{"compound": "W-substituted R3m InGaZnO4 (Ga-site fraction 6.25%, dopant density 7.7×10²⁰ cm⁻³)", "system": "crystal with Ga and Zn in separate layers, periodic array of neutral dopants, at the undoped r2SCAN lattice, a competing form, site symmetry m", "method": "DFT (r2SCAN)", "remark": "not checked against measurements", "energy referenced to the most stable defect geometry with local symmetry 3m [eV]": 0.04, "average W nearest-neighbor distance [angstrom]": 1.980, "shortest W nearest-neighbor distance [angstrom]": 1.843, "largest first-shell W–neighbor separation [angstrom]": 2.025, "shift of W away from its nominal lattice site [angstrom]": 0.28, "total moment μ_tot per dopant [μB]": 1.89}
{"compound": "2H-phase WS2 (P63/mmc) with 2.08% Cl-for-S substitution (dopant concentration 7.7×10²⁰ cm⁻³)", "system": "bulk layered crystal, periodic array of neutral dopants, at the undoped r2SCAN+rVV10 lattice, a competing form, site symmetry m", "method": "r2SCAN+rVV10", "remark": "not checked against measurements", "energy referenced to the most stable defect geometry with local symmetry 3m [eV]": -0.02, "average Cl nearest-neighbor distance [angstrom]": 2.593, "shortest Cl nearest-neighbor distance [angstrom]": 2.488, "largest first-shell Cl–neighbor separation [angstrom]": 2.803, "shift of Cl away from its nominal lattice site [angstrom]": 0.27, "total moment μ_tot per dopant [μB]": 1}